DFT results

At the PET-MAD (a learned potential) level, a Σ3(111) rhodium grain boundary with hydrogen segregated to interstitial site 1 shows an average segregation energy per defect of -0.0287 eV, a grain boundary energy of -0.0259 J m⁻² and a grain boundary excess volume of 0.258 Å.
According to LDA (CP2K, unrelaxed, basis: double-ζ polarised), a Σ13(320) grain boundary in Mo with C in hole 1 and C in hole 3 and O for its tight atom has a specific GB resistivity γ of 1.126 fΩ m².
According to the mean of r2SCAN and BEEF-vdW, O* on the Au(111)-supported Pt monolayer has an oxygen adsorption energy (θ = 1/4 ML) of -1.51 eV, an adsorption energy of oxygen on increasing the coverage from 1/4 to 1/2 ML of -0.929 eV, an adsorption energy E_ads of the O added between 1/2 and 1 ML of 0.363 eV, a work function at 1/4 ML relative to the clean surface of -0.08 eV, a frequency of the oxygen vibration normal to the surface at 1/4 ML coverage of 387 cm⁻¹ and an E(swapped) − E(unswapped) for the top two layers under oxygen of 0.39 eV atom⁻¹.
At the ωB97M-V (Psi4, def2-TZVPD) level, the insertion of SnCl(CH3) into the H3Sn–NH2 bond shows an E(separated reactants) − E(complex) of 98.84 kJ mol⁻¹, an insertion barrier height of -9.49 kJ mol⁻¹ and a reaction energy ΔE of -98.83 kJ mol⁻¹.
At the DFT-r2SCAN level, a Σ3(112) grain boundary in Mo with O at interstitial site 1 and substitutional S at the loose site, in a 3-fold supercell shows an average segregation energy per defect of -1.58 eV, a grain boundary energy of -0.702 J m⁻², a grain boundary excess volume of 0.648 Å and a specific GB resistivity γ of 1.080 fΩ m².
At the PET-MAD (a learned potential) level, the O jump through the O-Si(IV)-O unit at site 60 (Si-O-Si bond angles 130° and 148°) in model G of amorphous SiO2 subjected to a strain of +3.0% shows an E_final − E_initial for the jump of -1.38 eV and a migration barrier of 1.58 eV.
According to LDA (CP2K, unrelaxed, basis: double-ζ polarised), a Σ9(221) boundary in rhodium with chlorine substituting for the host atoms at the large-volume site and the small-volume site has a specific GB resistivity γ of 0.6292 fΩ m².
According to DFT-HSE06, the C diffusion hop along the Se_O–Si⁴⁺–O path in Si(001)/SiO2 interface model B (around site 13, ∠Si–O–Si = 138° and 131°) at a strain of -6.0% has a defect formation energy relative to the atom in c-Si of 3.96 eV and an E_final − E_initial for the jump of 1.06 eV.
At the PET-MAD (a learned potential, unrelaxed) level, substitutional S on Ge site 1 (1 Ti and 4 Ge neighbors) in the film of the amorphous Ti0.50Ge0.50/Ge contact (sample 4) shows an energy change on segregation from the bulk of -1.03 eV.
According to PET-MAD (a learned potential), a (10-11) grain boundary in Ru has a grain boundary energy of 0.398 J m⁻² and a grain boundary excess volume of 0.0685 Å.
According to BEEF-vdW (VASP, free layers: 2, k points: 12, layers: 4), O/Pt(111) at +2% strain has an oxygen adsorption energy (θ = 1/4 ML) of -1.12 eV, an adsorption energy of oxygen on increasing the coverage from 1/4 to 1/2 ML of -0.675 eV, an adsorption energy E_ads of the O added between 1/2 and 1 ML of 0.303 eV and a work function at 1/4 ML relative to the clean surface of 0.19 eV.
At the PET-MAD (a learned potential) level, Pb hopping along O-Si⁴⁺-O at a Si(110)/SiO2 interface, model A (around 12: Si-O-Si 131° and 129°) at +5.0% strain shows a defect formation energy relative to the atom in c-Si of 2.42 eV and an E_final − E_initial for the jump of 0.416 eV.
At the PET-MAD (a learned potential) level, the Ru (10-14) grain boundary with substitutional C at the loose site and substitutional S at the tight site shows an average segregation energy per defect of -0.211 eV, a grain boundary energy of 1.30 J m⁻² and a grain boundary excess volume of 1.34 Å.
At the r2SCAN (our DFT code, on a learned potential's structure, lead ang: 30, transmission mesh ang: 180) level, a Σ3(111) molybdenum grain boundary with carbon segregated to interstitial site 1 shows a specific GB resistivity γ of 1.154 fΩ m².
According to PET-MAD (a learned potential), O/Cu(111) at +3% strain has an oxygen adsorption energy (θ = 1/4 ML) of -2.85 eV, an adsorption energy of oxygen on increasing the coverage from 1/4 to 1/2 ML of -1.62 eV, an adsorption energy E_ads of the O added between 1/2 and 1 ML of 0.105 eV and a frequency of the oxygen vibration normal to the surface at 1/4 ML coverage of 439 cm⁻¹.
At the r2SCAN (our DFT code, four layers) level, oxygen on a monolayer of Al on Ru(0001) shows an oxygen adsorption energy (θ = 1/4 ML) of -4.67 eV, an adsorption energy of oxygen on increasing the coverage from 1/4 to 1/2 ML of -4.63 eV, an adsorption energy E_ads of the O added between 1/2 and 1 ML of -4.79 eV and a work function at 1/4 ML relative to the clean surface of 0.34 eV.